Simulation summary

| crystal | case | theory | remark | net areal density of Cu atoms added per cycle at 200 °C [atoms/nm²] | net areal density of Cu atoms added per cycle at 300 °C [atoms/nm²] | net areal density of Cu atoms added per cycle at 400 °C [atoms/nm²] |
|---|---|---|---|---|---|---|
| thermal ALD of Cu on Cu(111) from [Cu(Me-amd)]2, then Zn(C2H5)2 | doses: 10 Pa for 2 s then 100 Pa for 10 s, with 5 s purges, Me-amd: N,N'-dimethylacetamidinate | a mean-field microkinetic model on optB88-vdW//rev-vdW-DF2 (worse than guessing on published processes) | this model missed its lab check; the precursor already loosens a ligand as it lands; the model has no sink for the precursor's carbon, so any that stays limits growth; unlimited, CVD-like growth from an endless supply of gas | 43 | 6000 | 170000 |